Relaxed structures from a DFT study of Ca on Al's site in In3AlAs4 (P-43m)

They can include metastable forms and reference structures, such as a clean host or a free molecule. Learned potentials proposed many of the starting structures, and made any amorphous part.

A periodic cell (Al5As24CaIn18, charge -1), relaxed in r2SCAN+rVV10:
48
Lattice="-5.9727 -5.9727 5.9727 -5.9727 5.9727 5.9727 -5.9727 0 -11.9455" pbc="T T T"
As -7.378 1.363 -7.468
In -8.908 -2.931 -5.95
Al -5.947 -0.007 -6.03
In -8.91 2.889 -6.017
As -10.525 1.414 -4.551
As -4.578 1.445 -4.607
As -7.347 -1.382 -4.548
As -10.326 -4.357 -4.349
In -3.051 0.006 -3.056
In -5.982 -2.986 -2.982
In -14.898 -0.069 -3.001
In -8.974 -0.012 -3.009
In -11.926 -2.93 -2.934
In -11.986 2.903 -2.942
As -7.41 1.432 -1.472
As -10.508 4.501 -1.452
As -4.529 -1.457 -1.444
As -10.53 -1.366 -1.383
As -13.406 1.378 -1.378
Al -5.971 0.003 -0.08
In -8.972 -2.965 -0.012
In -8.967 2.957 -0.009
Al -11.969 0.004 0.059
As -13.408 -1.455 1.427
As -7.415 -1.364 1.359
As -4.533 1.372 1.361
As -7.428 4.5 1.439
As -10.526 1.43 1.453
In -6.016 -2.922 2.913
In -5.949 2.899 2.924
In -11.954 -2.982 2.963
In -3.038 -0.075 2.984
In -14.886 0.006 3.04
In -8.966 -0.013 2.993
As -7.611 -4.352 4.329
As -4.412 4.339 4.401
As -10.592 -1.381 4.536
As -7.413 1.415 4.535
As -4.58 -1.452 4.562
As -13.359 1.444 4.591
In -9.033 -2.934 5.934
Ca -5.98 -5.909 5.958
Al -11.991 -0.004 6.019
Al -5.984 -0.011 5.965
In -9.026 2.891 6.002
As -7.387 -1.455 7.367
As -10.562 1.368 7.455
As -7.546 4.342 7.525

A periodic cell (Al5As24CaIn18, charge +1), relaxed in r2SCAN+rVV10:
48
Lattice="-5.9727 -5.9727 5.9727 -5.9727 5.9727 5.9727 -5.9727 0 -11.9455" pbc="T T T"
In -8.944 -0.063 -8.915
As -7.379 1.413 -7.405
As -10.49 4.468 -7.423
As -10.511 -1.452 -7.341
Al -5.972 -0.05 -6.005
Al -11.944 0.005 -5.951
In -8.961 2.951 -5.991
In -8.927 -3.006 -5.906
As -4.57 1.455 -4.614
As -10.462 -4.51 -4.469
As -13.33 -1.461 -4.54
As -7.356 -1.44 -4.521
As -10.494 1.4 -4.525
As -13.452 4.324 -4.36
In -3.051 -0.115 -3.112
In -14.925 -0.09 -2.97
In -8.939 -0.028 -2.998
In -5.977 2.977 -3.006
In -11.874 -2.985 -2.946
In -11.934 2.853 -2.885
As -4.498 -1.483 -1.422
As -10.515 -1.387 -1.396
As -13.41 1.341 -1.359
As -7.379 1.412 -1.45
As -10.499 4.496 -1.422
Al -5.913 0.018 -0.076
In -8.945 -2.956 -0.019
In -8.951 2.929 -0.01
Al -11.966 -0.04 0.067
As -7.391 -1.345 1.349
As -10.512 1.408 1.442
As -4.476 1.364 1.402
As -7.369 4.468 1.416
As -13.405 -1.469 1.455
In -5.862 -2.884 2.871
In -14.941 -0.011 3
In -8.928 -0.001 3
In -5.875 2.925 2.973
In -11.934 2.95 3.003
As -7.873 -4.056 4.009
As -10.597 -1.352 4.511
As -7.369 1.413 4.532
As -13.396 1.434 4.551
Ca -6.394 -5.751 5.79
In -9.057 -2.86 6.004
Al -12.019 0.019 5.98
In -8.944 2.897 6.015
As -10.52 1.349 7.415

A periodic cell (Al5As24CaIn18, charge +1, atomic moments summing to 1.1 μB), relaxed in r2SCAN+rVV10:
48
Lattice="-5.9727 -5.9727 5.9727 -5.9727 5.9727 5.9727 -5.9727 0 -11.9455" pbc="T T T"
As -10.542 -1.477 -7.364
As -7.405 1.381 -7.436
As -10.469 4.465 -7.434
In -8.873 -2.962 -5.975
Al -5.968 -0.029 -6.033
In -8.95 2.936 -6.004
As -13.345 -1.476 -4.561
As -10.515 1.401 -4.558
As -4.582 1.418 -4.614
As -7.345 -1.41 -4.529
As -10.267 -4.365 -4.308
In -3.093 -0.117 -3.096
In -14.887 -0.087 -2.958
In -8.967 -0.021 -3.016
In -11.949 2.926 -2.98
In -5.968 2.956 -3.01
In -11.93 -2.957 -2.915
As -7.405 1.414 -1.465
As -4.54 -1.489 -1.412
As -10.502 -1.387 -1.387
As -13.366 1.382 -1.412
As -10.507 4.484 -1.433
Al -5.968 0.003 -0.065
In -8.967 -2.996 -0.01
Al -11.951 -0.003 0.046
In -8.959 2.932 -0.003
As -13.371 -1.475 1.418
As -7.417 -1.385 1.363
As -10.511 1.408 1.448
As -4.54 1.361 1.422
As -7.401 4.468 1.435
In -5.909 -2.922 2.866
In -14.871 -0.087 3.039
In -3.011 -0.082 3.007
In -8.954 -0.021 2.997
In -5.932 2.934 2.996
In -11.942 2.954 2.988
As -7.85 -4.147 4.096
As -10.598 -1.385 4.523
As -7.405 1.402 4.538
As -13.367 1.431 4.574
Ca -6.157 -5.616 5.878
In -9.093 -2.904 6.023
Al -12.001 -0.017 6.009
Al -5.987 -0.008 5.968
In -8.973 2.901 6.011
As -10.518 1.335 7.432
As -7.487 4.409 7.484

A periodic cell (Al5As24CaIn18, charge +3), relaxed in r2SCAN+rVV10:
48
Lattice="-5.9727 -5.9727 5.9727 -5.9727 5.9727 5.9727 -5.9727 0 -11.9455" pbc="T T T"
In -9.061 -0.026 -8.766
As -7.424 1.454 -7.392
As -10.567 -1.503 -7.255
In -8.892 -3.103 -5.974
Al -6.008 -0.047 -6.011
Al -11.92 0.018 -5.865
In -8.95 3.104 -5.941
As -10.546 -4.904 -4.913
As -4.588 1.455 -4.667
As -7.357 -1.509 -4.551
As -13.371 -1.42 -4.478
As -10.397 1.414 -4.543
As -13.676 4.109 -4.043
In -3.074 -0.014 -3.166
In -11.937 -3.093 -3.046
In -8.855 -0.036 -3.003
In -11.739 2.863 -2.861
In -14.961 -0.034 -2.834
As -10.462 -1.494 -1.528
As -4.416 -1.428 -1.403
As -13.28 1.34 -1.386
As -7.32 1.424 -1.447
As -10.433 4.584 -1.415
As -16.597 -1.032 -0.972
In -8.913 -2.978 -0.048
Al -11.859 -0.087 0.006
Al -5.877 0.054 -0.026
Ca -1.271 0.072 0.012
In -8.889 2.955 -0.024
As -7.344 -1.373 1.333
As -10.434 1.405 1.395
As -7.342 4.565 1.422
As -13.28 -1.453 1.46
As -4.434 1.463 1.468
In -5.832 -2.894 2.875
In -14.915 -0.009 2.887
In -11.868 -2.995 2.983
In -8.843 0.032 2.95
In -11.839 2.973 2.969
In -5.958 3.026 3.016
As -7.832 -4.019 4.029
As -10.535 -1.297 4.481
As -13.379 1.466 4.457
As -7.308 1.439 4.592
Al -12.011 0.04 5.898
In -9.052 -2.771 5.987
In -8.984 2.837 6.016
As -10.538 1.311 7.425

A periodic cell (Al5As24CaIn18, atomic moments summing to 0.5 μB), relaxed in r2SCAN+rVV10 with forces of up to 0.11 eV/Å left:
48
Lattice="-5.9727 -5.9727 5.9727 -5.9727 5.9727 5.9727 -5.9727 0 -11.9455" pbc="T T T"
As -7.437 1.351 -7.464
In -8.862 -2.912 -6.045
Al -5.956 0.007 -6.038
In -8.983 2.914 -6.047
Ca -11.85 -5.623 -5.785
As -10.538 1.396 -4.564
As -4.574 1.427 -4.612
As -7.344 -1.388 -4.549
As -10.084 -4.146 -4.107
In -3.059 -0.046 -3.067
In -5.985 -2.998 -2.976
In -8.983 -0.018 -3.023
In -12.013 2.9 -2.993
In -5.983 2.957 -3.02
In -12.021 -2.902 -2.888
As -7.42 1.415 -1.475
As -4.548 -1.46 -1.434
As -10.531 -1.366 -1.38
As -13.409 1.348 -1.426
As -10.549 4.469 -1.448
Al -5.977 0.008 -0.061
In -8.973 -2.972 -0.011
In -8.974 2.936 -0.013
Al -11.979 0.01 0.062
As -13.405 -1.492 1.396
As -7.422 -1.379 1.365
As -4.553 1.389 1.395
As -7.43 4.482 1.424
As -10.534 1.421 1.451
In -6.038 -2.972 2.897
In -3.055 -0.115 2.955
In -8.974 -0.027 2.99
In -5.966 2.928 2.968
In -14.847 -0.119 3.081
As -7.606 -4.424 4.33
As -4.615 -1.483 4.543
As -10.598 -1.405 4.516
As -7.422 1.395 4.531
As -4.54 4.451 4.502
As -13.359 1.433 4.595
In -9.051 -2.981 5.901
Al -11.982 -0.027 6.014
Al -6.002 -0.026 5.967
In -9.001 2.909 5.985
As -7.43 -1.48 7.351
As -10.546 1.372 7.424
As -7.492 4.406 7.45
In -8.985 -0.11 8.948

A periodic cell (Al5As24CaIn18, charge +2, atomic moments summing to 0.6 μB), relaxed in r2SCAN+rVV10:
48
Lattice="-5.9727 -5.9727 5.9727 -5.9727 5.9727 5.9727 -5.9727 0 -11.9455" pbc="T T T"
In -8.953 -0.034 -8.892
As -10.525 -1.461 -7.352
As -7.391 1.433 -7.396
Al -11.952 0.008 -5.962
Al -5.985 -0.048 -6.01
In -8.985 2.983 -5.999
In -8.925 -3.001 -5.932
As -13.342 -1.457 -4.555
As -4.583 1.445 -4.629
As -7.361 -1.441 -4.52
As -10.495 1.404 -4.542
As -10.423 -4.487 -4.432
As -13.497 4.294 -4.322
In -3.064 -0.115 -3.127
In -14.917 -0.087 -2.963
In -8.944 -0.024 -3.009
In -5.975 2.961 -3.016
In -11.901 -2.973 -2.949
In -11.907 2.852 -2.889
As -7.379 1.408 -1.451
As -4.506 -1.481 -1.431
As -10.508 -1.385 -1.405
As -13.405 1.348 -1.368
As -10.498 4.5 -1.413
Al -5.918 0.009 -0.072
Ca -0.483 0.27 -0.11
In -8.959 -2.969 -0.025
In -8.942 2.924 -0.008
Al -11.956 -0.032 0.057
As -7.402 -1.357 1.342
As -13.39 -1.462 1.442
As -10.511 1.41 1.431
As -4.483 1.37 1.407
As -7.372 4.469 1.418
In -5.869 -2.899 2.861
In -14.927 -0.043 3.004
In -8.932 -0.001 2.985
In -11.932 2.942 2.991
In -5.877 2.94 2.986
As -7.887 -4.059 3.999
As -10.605 -1.351 4.492
As -7.369 1.413 4.52
As -13.39 1.439 4.551
As -4.558 4.533 4.551
In -9.077 -2.858 5.993
Al -12.02 0.003 5.974
In -8.95 2.887 5.983
As -10.52 1.341 7.408

A periodic cell (Al5As24CaIn18, charge +2, atomic moments summing to 1.6 μB), relaxed in r2SCAN+rVV10:
48
Lattice="-5.9727 -5.9727 5.9727 -5.9727 5.9727 5.9727 -5.9727 0 -11.9455" pbc="T T T"
In -9.009 -0.02 -8.851
As -7.394 1.432 -7.414
As -10.531 4.543 -7.366
As -10.538 -1.479 -7.321
Al -5.995 -0.021 -6.009
In -8.961 2.996 -5.991
In -8.923 -3.012 -5.916
Al -11.95 0.005 -5.946
As -4.596 1.452 -4.634
As -10.45 -4.512 -4.457
As -13.34 -1.447 -4.526
As -7.353 -1.44 -4.53
As -10.467 1.395 -4.545
As -13.609 4.194 -4.221
In -3.086 -0.063 -3.131
In -8.915 -0.027 -2.993
In -11.886 -2.965 -2.926
In -14.912 -0.074 -2.935
In -11.839 2.86 -2.889
As -7.373 1.439 -1.453
As -4.501 -1.453 -1.427
As -10.489 -1.379 -1.398
As -13.379 1.366 -1.366
As -10.486 4.532 -1.408
Al -5.931 0.027 -0.061
In -8.945 -2.974 -0.01
Ca -0.561 0.174 -0.017
In -8.928 2.954 0.004
Al -11.912 -0.003 0.066
As -7.377 -1.365 1.35
As -13.368 -1.437 1.433
As -10.48 1.429 1.448
As -4.479 1.396 1.409
As -7.368 4.516 1.432
In -5.869 -2.892 2.859
In -11.925 -2.991 2.971
In -14.905 -0.019 3.006
In -8.911 0.002 2.974
In -11.911 2.966 2.99
In -5.898 2.962 2.966
As -7.822 -4.097 4.061
As -10.569 -1.346 4.5
As -7.347 1.418 4.522
As -13.371 1.455 4.546
In -8.982 2.862 5.943
In -9.049 -2.852 6
Al -11.996 0.013 5.969
As -10.509 1.34 7.426

A periodic cell (Al11As48CaIn36, charge -1), relaxed in r2SCAN+rVV10:
96
Lattice="5.9727 11.9455 5.9727 5.9727 5.9727 -11.9455 -5.9727 11.9455 -5.9727" pbc="T T T"
In 3.033 17.96 -14.883
As 1.432 16.495 -13.388
In 2.984 14.936 -11.952
Al 0 17.912 -11.951
Al 0.002 11.954 -11.946
In 2.988 20.918 -11.944
As 4.538 10.51 -10.513
As 1.431 13.377 -10.525
As -1.432 16.497 -10.512
As 4.548 16.485 -10.518
As 1.424 19.355 -10.527
As 4.537 22.484 -10.513
In 0.016 8.959 -8.972
In 2.991 11.949 -8.964
In -0.007 14.916 -8.964
In 2.997 17.93 -8.972
In 5.971 20.915 -8.964
In 2.979 23.907 -8.95
In 6.004 9.024 -8.893
In 5.978 14.929 -8.95
In 5.938 26.835 -8.91
As 4.549 7.403 -7.407
As 1.432 10.524 -7.404
As -1.434 13.376 -7.396
As 4.542 13.374 -7.392
As 1.441 16.481 -7.437
As 7.414 16.491 -7.41
As 4.559 19.346 -7.406
As 1.424 22.467 -7.402
As 7.365 22.52 -7.428
As 7.406 10.587 -7.345
As 4.523 25.298 -7.35
In 2.974 2.984 -5.956
Al 0 5.982 -5.972
In 2.98 8.944 -5.979
Al -0.007 11.94 -5.971
In 2.985 14.935 -5.975
Al 0.041 17.919 -6.01
Al 5.987 17.912 -5.975
In 3.01 20.921 -5.984
In 8.903 20.963 -6.009
Al 5.935 11.947 -5.931
In 8.903 14.879 -5.944
In -2.921 14.997 -5.941
As 1.461 19.327 -4.609
As 7.415 19.349 -4.554
As 4.594 22.46 -4.575
As 1.42 7.405 -4.542
As -1.443 10.522 -4.539
As 4.508 10.508 -4.532
As 1.419 13.382 -4.549
As 7.339 13.354 -4.513
As 4.544 16.493 -4.549
As -1.373 16.56 -4.539
As -4.37 13.574 -4.37
As 10.341 16.325 -4.382
In -2.993 5.997 -2.993
In 2.98 5.977 -2.98
In -0.007 8.963 -2.987
In 5.971 8.963 -2.988
In 2.973 11.957 -2.975
In 0.001 14.945 -2.985
In 5.962 14.948 -2.963
In 2.995 17.934 -2.994
In 0.031 20.851 -3.043
In 3.031 23.867 -3.03
In 8.915 17.894 -2.941
As 1.592 22.296 -1.604
As 4.597 19.325 -1.451
As 1.432 4.538 -1.434
As -1.421 7.401 -1.42
As 4.554 7.401 -1.431
As 1.427 10.512 -1.424
As -1.387 13.393 -1.388
As 4.541 13.373 -1.415
As 1.432 16.512 -1.436
As 7.371 16.486 -1.379
As -1.423 19.364 -1.424
Ca 0.008 0.016 0.006
Al 0.001 5.955 0.003
In 2.996 8.956 0.005
Al 0.003 11.939 0.003
Al 5.97 11.94 0.015
In 2.981 14.942 -0.004
Al 0.003 17.932 0.004
In 3.037 20.861 -0.034
As 1.423 7.401 1.423
As 4.536 10.517 1.441
As 1.39 13.393 1.389
As 7.391 13.376 1.442
As 4.517 16.548 1.391
As 1.425 19.374 1.424
In 2.94 11.984 2.94
In 5.936 14.992 2.93
In 2.994 5.991 2.995
As 4.379 13.554 4.378

A periodic cell (Al11As48CaIn36, atomic moments summing to 0.6 μB), relaxed in r2SCAN+rVV10:
96
Lattice="5.9727 11.9455 5.9727 5.9727 5.9727 -11.9455 -5.9727 11.9455 -5.9727" pbc="T T T"
Ca 0.048 17.813 -17.86
As 1.429 16.517 -13.396
In 2.967 9.017 -11.982
In 2.984 14.965 -11.961
Al -0.002 17.932 -11.956
Al 0.024 11.959 -11.942
In 2.994 20.935 -11.941
As 4.542 10.53 -10.515
As 1.438 13.399 -10.529
As -1.433 16.514 -10.516
As 4.546 16.501 -10.52
As 1.426 19.369 -10.53
As 4.544 22.497 -10.509
In 0.014 8.976 -8.965
In -2.93 11.97 -9.021
In 2.989 11.97 -8.969
In -0.006 14.937 -8.972
In 5.973 14.946 -8.955
In 2.995 17.945 -8.974
In 5.979 20.93 -8.961
In 2.924 5.998 -8.903
In 6.004 9.042 -8.905
In 2.982 23.915 -8.947
In 5.939 26.844 -8.895
As 4.547 7.425 -7.411
As 1.43 10.542 -7.408
As -1.435 13.398 -7.4
As 4.544 13.383 -7.399
As 1.445 16.488 -7.44
As 7.411 16.504 -7.412
As 4.559 19.359 -7.41
As 1.424 22.474 -7.401
As 7.389 22.513 -7.423
As 7.409 10.59 -7.349
As 4.525 25.293 -7.339
In 2.981 3.003 -5.959
In -2.922 8.929 -6.009
In 2.975 8.964 -5.982
Al -0.009 11.959 -5.975
In 2.987 14.945 -5.979
In 8.879 14.881 -5.952
Al 0.038 17.923 -6.015
Al 5.986 17.928 -5.974
In 3.01 20.934 -5.986
Al 0.004 5.986 -5.949
Al 5.929 11.948 -5.936
In -2.928 15.018 -5.943
As 1.467 19.323 -4.613
As 7.412 19.371 -4.559
As 4.594 22.466 -4.575
As 1.419 7.426 -4.537
As -1.448 10.544 -4.544
As 4.506 10.514 -4.529
As 7.332 13.348 -4.507
As 1.419 13.396 -4.549
As 4.546 16.502 -4.549
As -1.374 16.564 -4.536
As -4.384 13.582 -4.389
As 10.282 16.3 -4.332
In 0.023 20.856 -3.063
In -0.034 3.043 -3.006
In -2.992 6.017 -2.994
In 2.978 5.997 -2.985
In -0.013 8.991 -2.99
In 5.969 8.971 -2.988
In 2.971 11.971 -2.979
In 0.007 14.961 -2.981
In 5.96 14.96 -2.964
In 2.998 17.943 -2.991
In -2.943 12.021 -2.944
As 1.636 22.281 -1.658
As 1.432 4.558 -1.433
As -1.425 7.421 -1.428
As 4.549 7.41 -1.431
As 1.427 10.529 -1.429
As -1.384 13.408 -1.386
As 4.537 13.385 -1.415
As 1.436 16.524 -1.429
As 7.37 16.493 -1.379
As 4.606 19.32 -1.448
As -1.425 19.38 -1.427
Al 0.001 5.983 0
In 2.993 8.974 -0.001
Al 0.011 11.955 0.011
Al 5.972 11.954 0.013
In 2.985 14.957 0.005
Al 0.004 17.95 0.005
As 1.427 7.417 1.425
As 4.534 10.531 1.439
As 1.407 13.4 1.405
As 7.388 13.398 1.438
As 4.524 16.539 1.415
As 1.426 19.394 1.424
In 2.993 6.005 2.993
In 2.965 12.005 2.965
As 4.447 13.497 4.445

A periodic cell (Al5As24CaIn18, net moment 1 μB), relaxed in HSE06:
48
Lattice="-5.9727 -5.9727 5.9727 -5.9727 5.9727 5.9727 -5.9727 0 -11.9455" pbc="T T T"
As -7.437 1.346 -7.463
In -8.86 -2.905 -6.059
Al -5.956 0.002 -6.034
In -8.98 2.913 -6.048
Ca -11.837 -5.669 -5.786
As -10.538 1.405 -4.563
As -4.576 1.425 -4.604
As -7.354 -1.393 -4.545
As -10.082 -4.132 -4.102
In -3.048 -0.029 -3.055
In -8.984 -0.011 -3.021
In -12.016 2.901 -2.99
In -5.984 2.961 -3.015
In -12.037 -2.896 -2.884
As -7.425 1.418 -1.475
As -10.549 4.468 -1.452
As -4.541 -1.459 -1.44
As -10.527 -1.374 -1.385
As -13.412 1.343 -1.428
Al -5.979 0.005 -0.063
In -8.976 -2.975 -0.003
In -8.973 2.942 -0.011
Al -11.98 0.004 0.06
As -13.41 -1.495 1.397
As -7.425 -1.379 1.366
As -10.53 1.42 1.447
As -4.551 1.387 1.39
As -7.434 4.487 1.431
In -6.045 -2.974 2.898
In -3.061 -0.11 2.958
In -8.974 -0.025 2.991
In -5.965 2.928 2.961
In -11.949 2.977 2.993
In -14.844 -0.12 3.084
As -7.583 -4.429 4.355
As -4.619 -1.483 4.541
As -10.595 -1.404 4.517
As -7.423 1.406 4.531
As -4.524 4.44 4.487
As -13.364 1.442 4.585
In -9.05 -2.982 5.898
Al -11.988 -0.026 6.009
Al -6.001 -0.022 5.965
In -9.004 2.913 5.988
As -7.43 -1.479 7.345
As -10.553 1.372 7.423
As -7.503 4.403 7.463
In -8.984 -0.108 8.937

A periodic cell (Al5As24CaIn18, net moment 1 μB), relaxed in HSE06:
48
Lattice="-5.9727 -5.9727 5.9727 -5.9727 5.9727 5.9727 -5.9727 0 -11.9455" pbc="T T T"
As -7.425 1.345 -7.467
In -8.857 -2.887 -6.073
In -8.976 2.905 -6.057
Al -5.942 0.007 -6.027
Ca -11.759 -5.732 -5.74
As -7.353 -1.384 -4.553
As -10.541 1.407 -4.567
As -4.557 1.427 -4.593
As -10.062 -4.094 -4.088
In -8.987 -0.007 -3.025
In -3.022 -0.019 -3.038
In -12.023 2.896 -2.99
In -5.991 2.956 -3.02
In -12.05 -2.884 -2.892
As -4.542 -1.455 -1.451
As -7.425 1.413 -1.474
As -10.551 4.471 -1.459
As -10.529 -1.374 -1.392
As -13.419 1.341 -1.428
Al -5.979 -0.005 -0.061
In -8.976 -2.976 -0.012
In -8.977 2.944 -0.02
Al -11.98 0.003 0.054
As -13.413 -1.495 1.391
As -7.425 -1.391 1.369
As -10.534 1.422 1.44
As -4.549 1.389 1.375
As -7.437 4.492 1.416
In -6.049 -2.985 2.906
In -3.06 -0.098 2.949
In -5.976 2.921 2.936
In -8.978 -0.025 2.98
In -11.949 2.984 2.98
In -14.842 -0.115 3.081
As -7.524 -4.471 4.401
As -4.617 -1.472 4.528
As -10.586 -1.418 4.507
As -7.426 1.404 4.519
As -4.512 4.418 4.452
As -13.359 1.444 4.575
In -9.031 -2.996 5.88
Al -11.979 -0.032 5.995
Al -6 -0.018 5.957
In -9.008 2.914 5.97
As -7.434 -1.47 7.335
As -10.557 1.378 7.409
As -7.514 4.393 7.463
In -8.988 -0.096 8.919

A periodic cell (Al5As24CaIn18, charge +1), relaxed in HSE06:
48
Lattice="-5.9727 -5.9727 5.9727 -5.9727 5.9727 5.9727 -5.9727 0 -11.9455" pbc="T T T"
As -7.43 1.365 -7.424
In -8.852 -2.95 -6.04
Al -5.965 -0.028 -6.024
In -8.968 2.936 -6.003
As -10.519 1.406 -4.551
As -4.584 1.426 -4.598
As -7.36 -1.423 -4.529
As -10.191 -4.261 -4.22
In -3.096 -0.119 -3.103
In -14.909 -0.091 -2.989
In -8.969 -0.018 -3.015
In -11.965 2.927 -2.987
In -5.982 2.96 -2.999
In -12.006 -2.944 -2.886
As -7.413 1.408 -1.465
As -4.537 -1.49 -1.421
As -10.504 -1.4 -1.394
As -13.37 1.361 -1.437
As -10.521 4.474 -1.435
Al -5.967 -0.002 -0.063
In -8.967 -2.999 -0.008
Al -11.962 -0.012 0.048
In -8.962 2.932 -0.006
As -13.386 -1.489 1.417
As -7.424 -1.395 1.374
As -10.512 1.404 1.446
As -4.545 1.358 1.423
As -7.404 4.47 1.43
In -5.9 -2.92 2.856
In -3.016 -0.095 2.994
In -8.954 -0.012 3.001
In -5.942 2.932 2.982
In -11.939 2.955 2.989
In -14.857 -0.111 3.064
As -7.819 -4.171 4.119
As -10.583 -1.397 4.52
As -7.403 1.411 4.539
As -4.489 4.458 4.487
As -4.577 -1.473 4.572
As -13.368 1.432 4.57
Ca -6.064 -5.627 5.921
In -9.099 -2.914 6.029
Al -11.993 -0.018 6.004
Al -5.984 -0.007 5.971
In -8.965 2.919 6.005
As -7.384 -1.475 7.372
As -10.513 1.35 7.414
As -7.474 4.434 7.472

A periodic cell (Al5As24CaIn18, charge +2, net moment 1 μB), relaxed in HSE06:
48
Lattice="-5.9727 -5.9727 5.9727 -5.9727 5.9727 5.9727 -5.9727 0 -11.9455" pbc="T T T"
In -9.037 0.025 -8.838
As -7.38 1.43 -7.417
As -10.482 4.508 -7.414
As -10.543 -1.472 -7.327
Al -5.98 -0.02 -5.998
In -8.949 2.988 -5.983
In -8.908 -2.991 -5.937
Al -11.957 0.01 -5.947
As -10.47 1.407 -4.552
As -4.587 1.46 -4.62
As -13.347 -1.449 -4.529
As -7.36 -1.427 -4.528
As -10.41 -4.471 -4.436
As -13.683 4.154 -4.174
In -3.085 -0.063 -3.132
In -8.929 -0.017 -2.994
In -11.91 -2.949 -2.928
In -14.901 -0.046 -2.947
In -11.817 2.869 -2.881
As -7.381 1.439 -1.457
As -10.485 -1.384 -1.4
As -4.51 -1.445 -1.44
As -13.373 1.386 -1.384
As -10.474 4.542 -1.412
Al -5.948 0.019 -0.059
In -8.946 -2.983 -0.02
Ca -0.47 0.102 0.018
In -8.929 2.955 0.001
Al -11.921 -0.003 0.057
As -13.366 -1.441 1.434
As -7.395 -1.378 1.356
As -10.486 1.436 1.442
As -4.501 1.4 1.409
As -7.374 4.521 1.429
In -5.879 -2.881 2.859
In -11.939 -2.99 2.97
In -14.89 -0.019 3.01
In -8.931 -0.003 2.967
In -11.922 2.974 2.98
In -5.932 2.961 2.965
As -7.782 -4.142 4.113
As -10.555 -1.374 4.502
As -7.365 1.412 4.511
As -13.357 1.455 4.547
In -9.008 2.859 5.904
In -9.048 -2.865 6.018
Al -11.979 0.004 5.967
As -10.512 1.356 7.427

A periodic cell (Al5As24CaIn18, net moment 1 μB), relaxed in DD-RSH-CAM:
48
Lattice="-5.9727 -5.9727 5.9727 -5.9727 5.9727 5.9727 -5.9727 0 -11.9455" pbc="T T T"
As -7.435 1.341 -7.463
In -8.86 -2.906 -6.059
In -8.981 2.913 -6.05
Al -5.955 0.003 -6.036
Ca -11.833 -5.657 -5.78
As -10.541 1.403 -4.566
As -4.577 1.424 -4.608
As -7.349 -1.389 -4.55
As -10.082 -4.132 -4.102
In -3.05 -0.033 -3.057
In -8.986 -0.015 -3.023
In -12.017 2.901 -2.991
In -5.984 2.96 -3.017
In -12.037 -2.897 -2.885
As -7.423 1.414 -1.474
As -10.553 4.468 -1.45
As -4.544 -1.458 -1.436
As -10.532 -1.368 -1.381
As -13.41 1.338 -1.426
Al -5.978 0.006 -0.064
In -8.976 -2.974 -0.006
In -8.973 2.941 -0.012
Al -11.98 0.006 0.063
As -13.408 -1.494 1.393
As -7.422 -1.376 1.362
As -10.533 1.418 1.447
As -4.553 1.383 1.388
As -7.431 4.487 1.428
In -6.042 -2.973 2.897
In -3.061 -0.113 2.957
In -8.973 -0.026 2.992
In -5.964 2.929 2.963
In -11.953 2.977 2.993
In -14.846 -0.122 3.082
As -7.581 -4.433 4.356
As -4.623 -1.481 4.545
As -10.599 -1.401 4.52
As -7.42 1.403 4.534
As -4.533 4.448 4.496
As -13.361 1.437 4.589
In -9.05 -2.982 5.899
Al -11.988 -0.027 6.012
Al -6.001 -0.021 5.966
In -9.003 2.913 5.988
As -7.427 -1.477 7.341
As -10.553 1.368 7.422
As -7.495 4.41 7.455
In -8.983 -0.11 8.939

A periodic cell (Al5As24CaIn18, charge -1), relaxed in DD-RSH-CAM:
48
Lattice="-5.9727 -5.9727 5.9727 -5.9727 5.9727 5.9727 -5.9727 0 -11.9455" pbc="T T T"
As -7.378 1.363 -7.468
In -8.908 -2.931 -5.95
Al -5.947 -0.007 -6.03
In -8.91 2.889 -6.017
As -10.525 1.414 -4.551
As -4.578 1.445 -4.607
As -7.347 -1.382 -4.548
As -10.326 -4.357 -4.349
In -3.051 0.006 -3.056
In -5.982 -2.986 -2.982
In -14.898 -0.069 -3.001
In -8.974 -0.012 -3.009
In -11.926 -2.93 -2.934
In -11.986 2.903 -2.942
As -7.41 1.432 -1.472
As -10.508 4.501 -1.452
As -4.529 -1.457 -1.444
As -10.53 -1.366 -1.383
As -13.406 1.378 -1.378
Al -5.971 0.003 -0.08
In -8.972 -2.965 -0.012
In -8.967 2.957 -0.009
Al -11.969 0.004 0.059
As -13.408 -1.455 1.427
As -7.415 -1.364 1.359
As -4.533 1.372 1.361
As -7.428 4.5 1.439
As -10.526 1.43 1.453
In -6.016 -2.922 2.913
In -5.949 2.899 2.924
In -11.954 -2.982 2.963
In -3.038 -0.075 2.984
In -14.886 0.006 3.04
In -8.966 -0.013 2.993
As -7.611 -4.352 4.329
As -4.412 4.339 4.401
As -10.592 -1.381 4.536
As -7.413 1.415 4.535
As -4.58 -1.452 4.562
As -13.359 1.444 4.591
In -9.033 -2.934 5.934
Ca -5.98 -5.909 5.958
Al -11.991 -0.004 6.019
Al -5.984 -0.011 5.965
In -9.026 2.891 6.002
As -7.387 -1.455 7.367
As -10.562 1.368 7.455
As -7.546 4.342 7.525

A periodic cell (Al5As24CaIn18, net moment 1 μB), relaxed in DD-RSH-CAM:
48
Lattice="-5.9727 -5.9727 5.9727 -5.9727 5.9727 5.9727 -5.9727 0 -11.9455" pbc="T T T"
As -7.423 1.34 -7.47
In -8.852 -2.885 -6.072
In -8.982 2.906 -6.066
Al -5.933 0.013 -6.031
Ca -11.75 -5.712 -5.724
As -7.341 -1.374 -4.56
As -10.541 1.407 -4.568
As -4.553 1.428 -4.593
As -10.064 -4.095 -4.088
In -5.981 -2.99 -2.99
In -8.988 -0.013 -3.025
In -3.021 -0.021 -3.036
In -12.031 2.893 -2.993
In -5.992 2.954 -3.022
In -12.052 -2.881 -2.89
As -7.427 1.411 -1.475
As -10.555 4.472 -1.465
As -4.544 -1.454 -1.45
As -10.539 -1.365 -1.38
As -13.426 1.334 -1.429
Al -5.981 -0.004 -0.063
In -8.974 -2.975 -0.015
In -8.979 2.943 -0.021
Al -11.988 0.007 0.062
As -13.42 -1.498 1.388
As -7.424 -1.389 1.366
As -10.536 1.423 1.442
As -4.551 1.386 1.373
As -7.437 4.491 1.416
In -6.054 -2.988 2.904
In -3.063 -0.102 2.947
In -5.974 2.922 2.936
In -8.978 -0.026 2.979
In -14.837 -0.115 3.086
As -7.516 -4.481 4.408
As -4.622 -1.477 4.53
As -10.587 -1.418 4.508
As -7.423 1.402 4.519
As -4.528 4.431 4.461
As -13.347 1.435 4.589
In -9.029 -3 5.877
Al -11.971 -0.036 6.003
Al -5.997 -0.017 5.956
In -9.005 2.916 5.967
As -7.43 -1.472 7.328
As -10.553 1.379 7.409
As -7.507 4.403 7.452
In -8.993 -0.104 8.914
